formula & space group & case & method & remark & result \\
\hline
GdIr2Si2 & I4/mmm & - & MGGAC & - & average DOS within approximately ±0.4 eV of the Fermi level 0.293 states/eV per atom; largest atomic spin magnetic moment 6.891 μB \\
Nb₄C₂SeSTe₂ & Cm, No. 8 & - & DFT-LDA & - & average DOS within approximately ±0.4 eV of the Fermi level 0.282 states/eV per atom \\
Cd₂SnSiBi₄ & I4̄, No. 82 & - & MS0 & - & average DOS within approximately ±0.4 eV of the Fermi level 0.143 states/eV per atom \\
Nb₆InBi intermetallic & Pm3̄, No. 200 & - & r2SCAN meta-GGA & - & average DOS within approximately ±0.4 eV of the Fermi level 1.070 states/eV per atom; highest zone-center phonon frequency of the computed cell 197.0 1/cm; excess enthalpy over a mechanical mixture of Pm3̄n Nb₃In and Pm3̄n Nb₃Bi 6.107 meV per atom \\
Cd3Sn3Se2Te4 & C2/m & on the lattice of Pb3Sn3Se2Te4 & r2SCAN meta-GGA & - & average DOS within approximately ±0.4 eV of the Fermi level 0.115 states/eV per atom \\
LaGdON & P2/m, No. 10 & - & HSE06 hybrid DFT & - & average DOS within approximately ±0.4 eV of the Fermi level 0.219 states/eV per atom; spin polarisation of the electronic states near the Fermi level 1.03 %; largest atomic spin magnetic moment 6.986 μB \\
La₂NiPtSi₂ (lanthanum nickel platinum silicide) & Pc, No. 7 & - & DFT (PBEsol) & - & average DOS within approximately ±0.4 eV of the Fermi level 0.731 states/eV per atom; shear modulus (VRH average) 35.85 GPa; Young's modulus (Voigt–Reuss–Hill average) 96.95 GPa; highest zone-center phonon frequency of the computed cell 336.8 1/cm; excess enthalpy over a mechanical mixture of I41md LaNiSi and I41md LaPtSi 0.418 meV per atom; Poisson's ratio (Voigt–Reuss–Hill average) 0.352 \\
Sn & Cmce, No. 64 & - & DFT-LDA & - & average DOS within approximately ±0.4 eV of the Fermi level 0.552 states/eV per atom; highest zone-center phonon frequency of the computed cell 123.4 1/cm \\
Mg3Hf2ZrPd6 & Immm & - & r2SCAN meta-GGA & - & average DOS within approximately ±0.4 eV of the Fermi level 0.567 states/eV per atom \\
Hf₂Co₄AgAu intermetallic & I4/mmm, No. 139 & - & rSCAN & - & average DOS within approximately ±0.4 eV of the Fermi level 0.432 states/eV per atom; spin polarisation of the electronic states near the Fermi level -64.84 %; largest atomic spin magnetic moment 0.781 μB \\
NiPtPd₈Bi₂ intermetallic & C2/m, No. 12 & at 6 GPa & DFT (PBEsol) & - & average DOS within approximately ±0.4 eV of the Fermi level 0.843 states/eV per atom \\
HfTa₂V₃N₆ (hafnium tantalum vanadium nitride) & P6̄m2, No. 187 & - & r2SCAN meta-GGA & - & average DOS within approximately ±0.4 eV of the Fermi level 0.338 states/eV per atom \\
CeCoSi₃ (cerium cobalt silicide) & Fmm2, No. 42 & - & DFT-LDA & - & average DOS within approximately ±0.4 eV of the Fermi level 1.478 states/eV per atom \\
LaSc2RhZn2 & I4mm & - & DFT (PBEsol) & - & average DOS within approximately ±0.4 eV of the Fermi level 0.833 states/eV per atom; highest zone-center phonon frequency of the computed cell 242.3 1/cm \\
NbIr & P4/mmm & - & HSE06 hybrid DFT & - & average DOS within approximately ±0.4 eV of the Fermi level 0.641 states/eV per atom \\
Ir3RhCu & Cm & - & LDA (VWN) & - & average DOS within approximately ±0.4 eV of the Fermi level 1.002 states/eV per atom \\
Bi₂Sc₆SbS₃ & C2/m, No. 12 & under uniaxial strain of +1.6% in the [010] direction, other dimensions fixed & HSE06 hybrid DFT & - & average DOS within approximately ±0.4 eV of the Fermi level 0.384 states/eV per atom; strain energy 2.358 meV per atom; uniaxial tensile stress (negative in compression) 2.155 GPa \\
Y₆Pd₂LiAg₃ intermetallic & I4mm, No. 107 & - & r2SCAN meta-GGA & - & average DOS within approximately ±0.4 eV of the Fermi level 0.687 states/eV per atom; highest zone-center phonon frequency of the computed cell 330.1 1/cm; excess enthalpy over a mechanical mixture of P4/mmm Y₃PdAg₂ and P4/mmm Y₃PdLi₂ -12.81 meV per atom \\
NbCrBa₂S₄O₂ & I4/mmm, No. 139 & - & rev-vdW-DF2 & not the ground state & average DOS within approximately ±0.4 eV of the Fermi level 0.199 states/eV per atom; spin polarisation of the electronic states near the Fermi level 70.06 %; largest atomic spin magnetic moment 2.663 μB \\
CaNi₂Sn₂O₇ (calcium nickel tin oxide) & I4/mmm, No. 139 & - & PBEsol+SOC & not the ground state & average DOS within approximately ±0.4 eV of the Fermi level 0.160 states/eV per atom; largest atomic spin magnetic moment 1.462 μB; largest absolute orbital contribution to an atom's magnetic moment 0.149 μB \\
Mn2NiPt9 & P-3m1 & +0.8% biaxial strain in the (0001) plane & WC & - & average DOS within approximately ±0.4 eV of the Fermi level 1.100 states/eV per atom; spin polarisation of the electronic states near the Fermi level 1.49 %; largest atomic spin magnetic moment 3.702 μB \\
Lu₃Pd₆AgAu₂ intermetallic & C2/m, No. 12 & - & HSE06 hybrid DFT & - & average DOS within approximately ±0.4 eV of the Fermi level 0.206 states/eV per atom; excess enthalpy over a mechanical mixture of P4/mmm LuPd₂Ag and P4/mmm LuPd₂Au -1.289 meV per atom \\
δ-MoN & P63mc & - & DFT (PBEsol) & - & average DOS within approximately ±0.4 eV of the Fermi level 0.406 states/eV per atom \\
Zr₂MnRh intermetallic & P4/mmm, No. 123 & - & AM05 & - & average DOS within approximately ±0.4 eV of the Fermi level 0.519 states/eV per atom \\
GaAlAu₄Ba₂Ge₂ & C222, No. 21 & - & r²SCAN+rVV10 & - & average DOS within approximately ±0.4 eV of the Fermi level 0.426 states/eV per atom; excess enthalpy over a mechanical mixture of I4̄m2 BaAu₂GaGe and I4̄m2 BaAu₂AlGe -0.877 meV per atom \\
Hg7S2Se2Te3 & C2/m & - & DFT (PBEsol) & - & average DOS within approximately ±0.4 eV of the Fermi level 0.416 states/eV per atom \\
Sc₃Co₂Zn intermetallic & P4/mmm, No. 123 & - & HISS & - & average DOS within approximately ±0.4 eV of the Fermi level 0.415 states/eV per atom; spin polarisation of the electronic states near the Fermi level 30.69 %; largest atomic spin magnetic moment 1.639 μB \\
Y6CrIn2N3 & C2/m & - & HSE06 hybrid DFT & - & average DOS within approximately ±0.4 eV of the Fermi level 0.439 states/eV per atom; spin polarisation of the electronic states near the Fermi level 3.56 %; largest atomic spin magnetic moment 4.694 μB; excess enthalpy over a mechanical mixture of R3̄m Y₂InN and R3̄m Y₂CrN -7.385 meV per atom \\
Ti₅Pb intermetallic & P2/m, No. 10 & - & DFT (PBEsol) & doubtful: it relaxed to a cell whose proportions differ from the given one's by over 8% & average DOS within approximately ±0.4 eV of the Fermi level 1.265 states/eV per atom; highest zone-center phonon frequency of the computed cell 275.5 1/cm \\
Sc8In2AlGa & Imm2 & - & optB86b-vdW & - & average DOS within approximately ±0.4 eV of the Fermi level 1.171 states/eV per atom \\
AlIn₅N₃P₃ & P3m1, No. 156 & applied [0001]–[11̄00] shear of +1.8% & WC & - & average DOS within approximately ±0.4 eV of the Fermi level 0.068 states/eV per atom; strain energy 0.573 meV per atom; σ_shear 0.520 GPa \\
Cs₂RbNi₃H₉ (cesium rubidium nickel hydride) & R3̄m, No. 166 & - & HSE06 hybrid DFT & - & average DOS within approximately ±0.4 eV of the Fermi level 0.206 states/eV per atom \\